Calculated properties

* GePdPtSi (Pm), at 10 GPa: DFT-PBEsol longest Ge–X distance (X = first-shell neighbor) 2.837 Å, change in cell volume -5.107 %
* BaGe (Cmcm), +2% uniaxial strain along [100]: DFT-PBE longest Ge–X distance (X = first-shell neighbor) 2.678 Å, mean transverse normal strain -0.597 %
* orthorhombic GeMgN2 (Pna2_1), -0.75% biaxial strain in the (001) plane: DFT-PBE longest Ge–X distance (X = first-shell neighbor) 1.886 Å, lattice strain perpendicular to the (001) planes 0.444 %
* GeSi2N4 (Pm), -2.25% biaxial strain in the (010) plane: DFT-PBE longest Ge–X distance (X = first-shell neighbor) 1.838 Å, lattice strain perpendicular to the (010) planes 1.034 %